{"formula": "vacancy-ordered double perovskite cesium hexachloroplumbate(IV)", "case": "(111) facet, t_film = 18.8 Å", "xc": "PBE", "surface energy [J/m^2]": 0.05}
{"formula": "chalcopyrite copper indium sulfide", "sg": "I-42d, tetragonal", "case": "(110) facet, t_film = 3.9 Å", "xc": "PBE", "surface energy [J/m^2]": 0.32}
{"formula": "hexagonal HfRe2", "sg": "P63/mmc, hexagonal", "case": "(10-10) facet, t_film = 13.6 Å", "xc": "MACE-MPA-0 (machine-learned potential)", "surface energy [J/m^2]": 2.65}
{"formula": "orthorhombic ordered AlAs0.5P0.5", "sg": "Pmc21, orthorhombic", "case": "(010) facet, t_film = 13.6 Å", "xc": "MACE-MPA-0 (machine-learned potential)", "surface energy [J/m^2]": 0.63}
{"formula": "orthorhombic MnFeB2", "sg": "Pmc21, orthorhombic", "case": "(010) facet, t_film = 8.1 Å", "xc": "PBEsol", "surface energy [J/m^2]": 3.49}
{"formula": "orthorhombic Al3AsSb2", "sg": "Imm2, orthorhombic", "case": "(010) facet, t_film = 12.7 Å", "xc": "PET-OMat-S (machine-learned potential)", "surface energy [J/m^2]": 0.54}
{"formula": "D019 Ti3Sn", "sg": "P63/mmc", "case": "(0001) surface, 9.4 Å film", "xc": "PBEsol", "surface energy [J/m^2]": 1.74}
{"formula": "tetragonal InGaAl2N4", "sg": "I-4, tetragonal", "case": "(100) facet, t_film = 11.4 Å", "xc": "PBE", "remark": "doubtful: it includes the strain energy of another functional's geometry", "surface energy [J/m^2]": 2.44}
{"formula": "WC-type tantalum nitride", "case": "(11-20) facet, t_film = 7.3 Å", "xc": "WC", "remark": "doubtful: it includes the strain energy of another functional's geometry", "surface energy [J/m^2]": 3.62}
{"formula": "tetragonal In4AlP2As3", "sg": "I-4m2, tetragonal", "case": "(100) facet, t_film = 8.4 Å", "xc": "PBE+D3", "remark": "doubtful: it includes the strain energy of another functional's geometry", "surface energy [J/m^2]": 0.71}
{"formula": "cubic strontium fluoride", "case": "(311) facet, t_film = 8.8 Å", "xc": "LDA", "remark": "doubtful: it includes the strain energy of another functional's geometry", "surface energy [J/m^2]": 1.01, "experiment": "SrF2 (fluorite, Fm-3m): surface energy 0.356 J/m² (controlled cleavage)"}
{"formula": "Ca4P2O", "sg": "I4/mmm", "case": "(100) surface, 8.9 Å film", "xc": "PBEsol", "surface energy [J/m^2]": 0.87}
{"formula": "hexagonal molybdenum phosphide (MoP)", "sg": "P-6m2, hexagonal", "case": "(11-20) facet, t_film = 8.1 Å", "xc": "PET-OMAD-S (machine-learned potential)", "surface energy [J/m^2]": 2.54}
{"formula": "fcc cobalt", "case": "(111) facet, t_film = 6.1 Å", "xc": "RPBE", "surface energy [J/m^2]": 1.94, "experiment": "Co (Fm-3m): mean surface energy 2.282 J/m² (high temperature, near melting point)"}
{"formula": "In2AlAs2Sb", "sg": "Imm2", "case": "(100) surface, 4.4 Å film", "xc": "SevenNet-l3i5 (machine-learned potential)", "surface energy [J/m^2]": 0.38}
{"formula": "CaGe", "sg": "Cmcm", "case": "(001) surface, 7.9 Å film", "xc": "r²SCAN", "surface energy [J/m^2]": 0.80}
{"formula": "rhombohedral Ga2AsBi", "sg": "R3m, rhombohedral", "case": "(11-20) facet, t_film = 6.3 Å", "xc": "revPBE", "remark": "doubtful: it includes the strain energy of another functional's geometry", "surface energy [J/m^2]": 0.25}
{"formula": "Hf3ZrN4", "sg": "Imm2", "case": "(100) surface, 6.3 Å film", "xc": "r²SCAN+rVV10", "remark": "doubtful: it includes the strain energy of another functional's geometry", "surface energy [J/m^2]": 2.86}
{"formula": "D023 titanium trialuminide", "case": "(100) facet, t_film = 3.9 Å", "xc": "r²SCAN", "surface energy [J/m^2]": 1.89}
{"formula": "Ga2PAs", "sg": "P3m1", "case": "(11-20) surface, 5.9 Å film", "xc": "revPBE", "remark": "doubtful: it includes the strain energy of another functional's geometry", "surface energy [J/m^2]": 0.50}
{"formula": "SrSnP", "sg": "P4/nmm", "case": "(100) surface, 4.3 Å film", "xc": "PBEsol", "surface energy [J/m^2]": 0.73}
{"formula": "Ag", "sg": "Fm-3m", "case": "(001) surface, 4.1 Å film", "xc": "PBEsol", "surface energy [J/m^2]": 1.14, "experiment": "Ag (Fm-3m): mean surface energy 1.14 J/m² (crystal-vapor)"}
{"formula": "tetragonal Zr2Al", "sg": "I4/mcm, tetragonal", "case": "(101) facet, t_film = 16.9 Å", "xc": "PBE", "surface energy [J/m^2]": 1.64}
{"formula": "cubic thallium chloride (TlCl)", "sg": "Fm-3m, cubic", "case": "(001) facet, t_film = 16.3 Å", "xc": "WC", "remark": "doubtful: it includes the strain energy of another functional's geometry", "surface energy [J/m^2]": 0.08}